crystal & symmetry & system & method & remark & result \\
\hline
LiAsF6·H2O & Imma & - & r2SCAN & - & largest ω_LO among the polar modes 3751 cm⁻¹ \\
CaZnSn & P63mc & - & r2SCAN & - & temperature derivative of thermal pressure in the a direction at 300 K 2.5 MPa/K; thermal pressure slope ∂P_th/∂T along b at 300 K 2.5 MPa/K; c-axis thermal pressure coefficient at 300 K 3.1 MPa/K \\
LaHfTaO6 & #163 & 300 K & r2SCAN & - & median MFP of heat-carrying phonons 21 nm; median heat-carrier speed 2.4 km s⁻¹; median relaxation time of heat-carrying phonons 8.7 ps \\
Ba2Cu2CrF12 & #2 & - & PBEsol+U & - & static dielectric constant κ 12 \\
BaBi2Mo4O16 & #15 & - & r2SCAN & - & phonon cutoff frequency 975 cm⁻¹; average phonon frequency 352 cm⁻¹; equivalent Debye temperature for the first phonon frequency moment 676 K; widest gap in the phonon density of states 228 cm⁻¹; zero-point energy (ZPE) 65.5 meV per atom; heat capacity per unit mass at constant volume and 298 K 0.367 J g⁻¹ K⁻¹ \\
NaLuS2 & #166 & - & r2SCAN & - & phonon cutoff frequency 312 cm⁻¹; highest longitudinal-optic mode frequency at the Brillouin zone centre 312 cm⁻¹; average phonon frequency 183 cm⁻¹; equivalent Debye temperature for the first phonon frequency moment 351 K; widest gap in the phonon density of states 0 cm⁻¹; zero-point energy (ZPE) 34.0 meV per atom \\
Nb3SiC & #63 & - & r2SCAN & - & one-dimensional r.m.s. amplitude of vibration of niobium atoms at 298 K 0.055 Å; one-dimensional r.m.s. amplitude of vibration of silicon atoms at 298 K 0.062 Å; one-dimensional r.m.s. amplitude of vibration of carbon atoms at 298 K 0.063 Å \\
LaBiO2Te & #107 & - & r2SCAN & - & average phonon frequency of the La atoms 129 cm⁻¹; average phonon frequency of the Bi atoms 86 cm⁻¹; average phonon frequency of the O atoms 345 cm⁻¹; average phonon frequency of the Te atoms 85 cm⁻¹ \\
Hf2Pt2AlSb & I-42d & electrons & HSE06+SOC & - & largest ratio of power factor to scattering time at 300 K 11 ×10¹⁰ W/(m K² s); largest ratio of power factor to scattering time at 600 K 28 ×10¹⁰ W/(m K² s); largest ratio of power factor to scattering time at 900 K 50 ×10¹⁰ W/(m K² s) \\
Ag3SI & #146 & - & r2SCAN & - & position of the strongest Raman peak 69 cm⁻¹; Raman peak area percent (strongest line) 34; scattering efficiency of the strongest Raman line 1500 ×10⁻⁹ per cm per sr; sum of the scattering efficiencies of all Raman lines 4400 ×10⁻⁹ per cm per sr; directionally averaged high-frequency permittivity 7.36 \\
ScCd3 & #194 & - & r2SCAN & - & maximum phonon energy 26 meV \\
Ba4VN4 & #2 & - & r²SCAN+SOC & The undoped crystal's own electrons and holes change the coefficient by 10 μV/K or more up to 10¹⁹ per cm³ at 300 K, up to 10²⁰ at 600 K and up to 10²⁰ at 900 K, and the second set's often at heavier doping and lower temperature too. Those values, of which some even have their sign reversed, hang on the gap, and on giving electrons and holes the same relaxation time. r2SCAN usually makes a gap too narrow. HSE06 gives these bands a gap of 0.36 eV & intrinsic carrier concentration at 300 K 2.6e+18 per cm³; intrinsic carrier concentration at 600 K 4.1e+19 per cm³; intrinsic carrier concentration at 900 K 1.4e+20 per cm³ \\
Ba2Ca2P2S & #139 & hole-type charge carriers & HSE06+SOC & - & Seebeck coefficient (1e+18 cm⁻³ doping, 900 K) 658 μV K⁻¹; Seebeck coefficient (1e+19 cm⁻³ doping, 900 K) 498 μV K⁻¹; Seebeck coefficient (1e+20 cm⁻³ doping, 900 K) 302 μV K⁻¹; Seebeck coefficient (1e+21 cm⁻³ doping, 900 K) 129 μV K⁻¹ \\
SrBi2Ta2O9 & #36 & - & r²SCAN+rVV10 and r²SCAN & - & largest longitudinal piezoelectric stress constant 0.87 C/m2; longitudinal piezoelectric d constant maximised over direction 19.2 pC/N; highest shear-mode piezoelectric charge coefficient 46.9 pC/N; magnitude of the hydrostatic piezoelectric coefficient d_h 4.5 pC/N; effective g_33 along the optimum direction 66.7 mV m/N; largest squared thickness coupling factor 3.2 % \\
SrMgSi & #62 & - & r2SCAN & - & average phonon frequency 177 cm⁻¹; equivalent Debye temperature for the first phonon frequency moment 340 K; widest gap in the phonon density of states 16 cm⁻¹; zero-point energy (ZPE) 33.0 meV per atom; heat capacity per unit mass at constant volume and 298 K 0.499 J g⁻¹ K⁻¹ \\
AcOBr & P4/nmm & - & r2SCAN & - & average phonon frequency of the Ac atoms 103 cm⁻¹; average phonon frequency of the O atoms 355 cm⁻¹; average phonon frequency of the Br atoms 98 cm⁻¹ \\